Ti2CoIr3 (Pmn21) | DFT-r2SCAN | density of states within about 0.4 eV of the Fermi level 0.702 states/eV per atom
Mn₂Pd₄MgBi (C2/m, monoclinic) | DFT-PBEsol | magnetic moment 1.09 μB per atom
TaNbWMo (P4mm, tetragonal), (110) face, 9.0 Å thin film | DFT-PBEsol | work function 4.68 eV
BaNbRhAs₂ (I4̄m2, tetragonal) | DFT-r2SCAN | lattice constant a 4.099 Å | lattice constant c 13.59 Å | density 7.026 g/cm³ | mean distance to the nearest neighbour 2.732 Å | shortest distance between two atoms 2.551 Å
SrPdP (P213) | r2SCAN+SOC (remark: doubtful: it includes the strain energy of another functional's geometry) | formation energy -1.10 eV per atom
Hf4CN3 (P4/mmm), (110) surface, 11.3 Å film | DFT-HSE06 | calculated band gap 0.00 eV
Sc₂Hf₃NbN₆ (C2/m, monoclinic) | DFT-PBEsol | density of states within about 0.4 eV of the Fermi level 0.261 states/eV per atom
AuAl (I4/mcm, tetragonal), (110) face, 12.3 Å thin film | DFT-PBEsol | surface energy 0.78 J/m²
SrInAlTe₄, (100) slab, slab thickness of about 12 Å, surface indexed in the ordered cell | HISS | electron affinity 4.14 eV
LaYCu₂ (P4/mmm, tetragonal), neutral missing yttrium atom, 32-atom simulation cell, with respect to the elemental phases | DFT-r2SCAN | formation energy 2.05 eV
strontium selenite (Pnma, orthorhombic), substitutional sulfur impurity at the selenium site, substituted fraction x = 1/8 | DFT-HSE06 | substitution energy -1.54 eV
RuRhAlSi (F-43m), (110) surface, 10.4 Å film | DFT-PBEsol | work function 4.97 eV
Ga₆P₅As (P31m, trigonal), (101̄0) face, 17.4 Å thin film | DFT-HSE06 | calculated band gap 2.00 eV
Mg3TiRh4 (P4/mmm), Au substituting for Rh, 1 in 16 | HSE12 | density of states within about 0.4 eV of the Fermi level 0.241 states/eV per atom
ScPd₁₄Zn (P4/mmm, tetragonal), neutral missing palladium atom (site 4 of 5), 32-atom simulation cell, with respect to the elemental phases | r2SCAN+SOC (remark: doubtful: it includes the strain energy of another functional's geometry) | formation energy 1.21 eV
AgSn (I4/m), (110) surface, 15.0 Å film | DFT-HSE06 | work function 4.27 eV